Simulation summary

monoclinic HfO2(010) between TiN(001) electrodes, Hf atom (bonded to 3 O at 1.92 to 2.04 Å and 1 N at 1.95 Å; bonded to the added N; 3.0 Å into the monoclinic HfO2(010) from the electrode's outer plane) at N on O's site (2.1 Å into the monoclinic HfO2(010) from the electrode's outer plane) in a stack by PBEsol ΔSCF on r²SCAN geometries (remark: atoms' shifts narrowly missed their lab check; one small model of the interface; the stack has a lower, rebuilt form; includes a wider rearrangement of the stack; atoms move off their sites; a final state screened by an electron from the metal, up to 1 eV under the poorly screened one; the oxide's binding energies are probably too high) => Hf 4f binding energy relative to gas-phase HfF4 (solid referenced to the Fermi level, gas to the vacuum level) -8.91 eV